Within EAM (force field), NiAu4Cu3 [Pmmm] (remark: doubtful: it relaxed to a cell whose proportions differ from the given one's by over 8%) is found to have a V/N of 14.3 A^3/atom.
Within hybrid DFT (HSE06), Fe2Mn [C2/m] (uniaxially strained by +1.5% along [010]) is found to have an electronic density of states near the Fermi level (within about 0.4 eV) of 0.391 states/eV per atom and a largest on-site spin moment of 3.426 μ_B.
Ag3P11 [Cm] ((100) biaxial strain, ε = -1%) was studied in hybrid DFT (HSE06), where its calculated direct band gap equals 1.859 eV and its median energy of optical excitations equals 4.788 eV.
Au2Cu [Cmcm] was studied in DFT (PBEsol), where its power reflection coefficient at 589 nm equals 66.01 %, its index of refraction n for 589 nm light equals 1.407, its imaginary part of the refractive index at 589 nm equals 3.281, its index of refraction n for 193 nm light equals 1.564 and its imaginary part of the refractive index at 193 nm equals 1.520.
NbAu2 [P6/mmm] (+2% biaxial strain in the (0001) plane) was studied in WC, where its electronic density of states near the Fermi level (within about 0.2 eV) equals 0.331 states/eV per atom.
Within AM05, Rb2CoF4 [I4/mmm] (spin polarization neglected) is found to have a calculated bandgap of 0.00 eV.
zinc sulphide [P3m1] was studied in hybrid DFT (HSE06), where its E_form equals -0.97 eV/atom. As measured, ZnS (phase not stated) has a formation enthalpy of -206 kJ/mol (298 K).
Within PET-OMat-S (machine-learned potential), Hf8Cr [I4/mmm] is found to have a lowest optical phonon frequency at Γ (imaginary shown as negative) of -43.33 cm-1.
Within DFT (PBEsol), Ni12AlP3 [P4/mmm] ((100) biaxial strain, ε = -1.6%) is found to have a V/N of 10.2 A^3/atom.
Within GW (G0W0 from PBEsol), NaCl-type cadmium telluride is found to have a calculated bandgap of 0.00 eV. As measured, CdTe (phase not stated) has a band gap of 1.5 eV (bulk crystal).
CoNiAlSi2 [P2/c] was studied in hybrid DFT (HSE06), where its calculated bandgap equals 0.00 eV.
BaSrBi4O12 [C2/m] ((001) biaxial strain, ε = +1.6%) was studied in optPBE-vdW, where its calculated direct band gap equals 1.482 eV.